Calculated properties

Compound & Case & Theory & Remark & Result \\
\hline
C2 adsorbed on Ru(0001) with an O precoverage of 13.8 nm⁻² & 1.02 nm² surface supercell & r2SCAN+rVV10//rev-vdW-DF2 & the same calculation in rev-vdW-DF2 missed its lab check on clean surfaces & formation energy referenced to gas-phase CH$_4$ and H$_2$ 7.03 eV; coverage-induced change in adsorption energy from the clean surface (positive if weaker) 3.89 eV \\
cyclo-CCCHCHCH adsorption structure on Mo(111) & - & optB88-vdW//rev-vdW-DF2 & the same calculation in rev-vdW-DF2 missed its lab check & formation energy referenced to gas-phase CH$_4$ and H$_2$ 4.12 eV \\
Me-amd adsorbed on Al-terminated RuAl(100) & Me-amd: N,N'-dimethylacetamidinate & r2SCAN+rVV10//rev-vdW-DF2 & the same calculation in rev-vdW-DF2 missed its lab check & ΔE$_{form}$ with CH$_4$, NH$_3$ and H$_2$ gases as the energy reference 2.67 eV \\
IrH(PF$_3$)$_3$ on CO-precovered Ir(111) (5.6 CO/nm²) & 1.61 nm² surface supercell & RPBE//rev-vdW-DF2 & the same calculation in rev-vdW-DF2 missed its lab check on clean surfaces & formation energy referenced to solid Ir and gas-phase HF, PH$_3$ and H$_2$ -3.74 eV; coverage-induced change in adsorption energy from the clean surface (positive if weaker) 1.47 eV \\
atomic O adsorbed on Rh(111) & - & RPBE//rev-vdW-DF2 & the same calculation in rev-vdW-DF2 missed its lab check & formation energy referenced to gas-phase H$_2$O and H$_2$ 0.61 eV \\
Ti(CH$_2$) adsorbed on the Si-terminated TiSi(210) surface (b < c < a) & - & optB88-vdW//rev-vdW-DF2 & the same calculation in rev-vdW-DF2 missed its lab check & energy of formation from Ti(s), CH$_4$(g) and H$_2$(g) 1.44 eV \\
N_O in low-density a-InGaZnO$_4$ (5.53 g/cm³) & on O site, pre-defect bond distances 1.87 Å to Ga and 2.11/2.24/2.42 Å to In, E$_C$ − E$_F$ = 0, w.r.t. ½N$_2$ and ½O$_2$ & HISS & a learned potential made the glass; not checked against measurements, and a related check on crystals missed; a single hole may be bound too weakly; one site in one model & defect formation energy, q = 0 5.04 eV \\
cyclo[C(CCH$_3$)CCHCHCH](ads) on NiSi$_2$(111), Si-terminated & - & RPBE//rev-vdW-DF2 & the same calculation in rev-vdW-DF2 missed its lab check & formation energy referenced to gas-phase CH$_4$ and H$_2$ 9.58 eV \\
N on O's site in amorphous In-Ga oxide (In:Ga = 1:2) & at an O site originally bonded to Ga at 1.90 Å, Ga at 1.90 Å, Ga at 1.97 Å, In at 2.54 Å, Fermi level at the conduction band minimum, against ½N2 and ½O2 & DFT-r2SCAN & a learned potential made the glass; not checked against measurements, and a related check on crystals missed; a single hole may be bound too weakly; one site in one model & defect formation energy, q = 0 4.74 eV \\
Ir(cyclo[CCHCHCHCH])(CO)2 adsorbed on Al/Ir-terminated IrAl(110) & - & optB88-vdW//rev-vdW-DF2 & the same calculation in rev-vdW-DF2 missed its lab check & formation energy referenced to solid Ir and gas-phase CH$_4$, H$_2$O and H$_2$ 7.72 eV \\
an N vacancy near the interface of SiO2 on GaN(1-100) & 4.4 Å into the GaN from interface 2, at a site bonded to 4 Ga, Fermi level at the VBM of GaN, against N2 molecules & HISS & one site in one model; not checked against measurements & formation energy (q = +3) -0.32 eV; formation energy (q = +2) 0.38 eV; formation energy (q = +1) 1.09 eV; formation energy (q = 0) 4.53 eV; formation energy (q = -1) 8.15 eV \\
IrH adsorbed on Si-terminated IrSi(011) (axes b < a < c) & - & RPBE//rev-vdW-DF2 & the same calculation in rev-vdW-DF2 missed its lab check & formation energy from bulk Ir and gaseous H$_2$ 0.60 eV \\
amorphous Ga$_2$O$_3$ containing an O_i defect & peroxide configuration when the defect charge is 0, one O coordinated to Ga at 1.93 and 2.05 Å, the other to Ga at 1.85 and 2.02 Å, Fermi energy at the conduction band edge, relative to ½O$_2$ & DD-PBE0 & a learned potential made the glass; not checked against measurements, and a related check on crystals missed; a single hole may be bound too weakly; one site in one model & defect formation energy, q = -1 -0.75 eV \\
Co(PF$_3$)$_2$ adsorbed on the Co/Si-terminated CoSi$_2$(110) surface & - & r2SCAN+rVV10//rev-vdW-DF2 & the same calculation in rev-vdW-DF2 missed its lab check & formation energy referenced to solid Co and gas-phase HF, PH$_3$ and H$_2$ -5.51 eV \\
N_O in a-In$_2$O$_3$ & at an O site with original In–O bond lengths of 2.07, 2.08 and 2.14 Å, E$_F$ at the CBM, referenced to ½N$_2$ and ½O$_2$ & DFT-r2SCAN & a learned potential made the glass; not checked against measurements, and a related check on crystals missed; one site in one model & defect formation energy, q = +1 4.93 eV; defect formation energy, q = -1 4.97 eV \\
CHC adsorbed on Si-terminated ZrSi2(021) (axes c < a < b) & - & RPBE//rev-vdW-DF2 & the same calculation in rev-vdW-DF2 missed its lab check & formation energy referenced to gas-phase CH$_4$ and H$_2$ 3.42 eV \\
CH$_3$C(CH$_2$)(CH$_3$)N adsorbed on the Si-terminated (112) surface of tetragonal WSi$_2$ & - & r2SCAN+rVV10//rev-vdW-DF2 & the same calculation in rev-vdW-DF2 missed its lab check & ΔE$_{form}$ with CH$_4$, NH$_3$ and H$_2$ gases as the energy reference 2.11 eV \\
SiHN(CH$_3$)$_2$ on Ni-terminated delta-Ni$_2$Si(100) (axes b < a < c) & - & rev-vdW-DF2 & this method missed its lab check & formation energy referenced to gas-phase CH$_4$, NH$_3$, SiH$_4$ and H$_2$ -0.30 eV \\
BI/Cu(111) adsorption system & - & RPBE//rev-vdW-DF2 & the same calculation in rev-vdW-DF2 missed its lab check & ΔE$_{form}$ with BH$_3$, HI and H$_2$ gases as the energy reference -0.67 eV \\
substitutional Cl at the O site in a-InGaZnO with In:Ga:Zn = 1:1:2 & on O site, pre-defect bond distances 1.97 Å to Zn and 2.12/2.17/2.30 Å to In, E$_C$ − E$_F$ = 0, w.r.t. ½Cl$_2$ and ½O$_2$ & DD-PBE0 & a learned potential made the glass; not checked against measurements; one site in one model; includes a lasting rearrangement of the glass & defect formation energy, q = +1 2.49 eV; defect formation energy, q = -1 1.68 eV \\
atomic O adsorbed on Si-terminated tetragonal MoSi2(112) precovered with 12.1 O per nm² & 1.24 nm² surface supercell & rev-vdW-DF2 & this method missed its lab check on clean surfaces; the surface itself rearranges; the layer rearranges into a higher form than its reference, and a lower one may exist; the layer has a lower arrangement that the search missed; may include a further rebuilding of the surface & formation energy referenced to gas-phase H$_2$O and H$_2$ -0.67 eV; coverage-induced change in adsorption energy from the clean surface (positive if weaker) 0.22 eV \\
substitutional F at the O site in a-InGaZnO with In:Ga:Zn = 1:2:1 & O site originally coordinated by three Zn (1.93, 1.94, 2.01 Å) and one Ga (2.02 Å), E$_F$ at the CBM, referenced to ½F$_2$ and ½O$_2$ & HISS & a learned potential made the glass; not checked against measurements; one site in one model & defect formation energy, q = +1 -0.86 eV; defect formation energy, q = -1 0.28 eV \\
SiCl3 adsorbed on Co(0001) & - & optB88-vdW//rev-vdW-DF2 & the same calculation in rev-vdW-DF2 missed its lab check & ΔE$_{form}$ with HCl, SiH$_4$ and H$_2$ gases as the energy reference -3.88 eV \\
Cl_i in a-In-Ga-Zn-O (In:Ga:Zn = 10:1:1) & where at charge -1 it settles as chloride, Cl forming 2.48 Å and 2.51 Å bonds to In, Fermi level at the bottom of the conduction band, ½Cl$_2$ as the reference state & DFT-HSE06 & a learned potential made the glass; not checked against measurements; one site in one model; includes a lasting rearrangement of the glass & defect formation energy, q = -1 -0.88 eV \\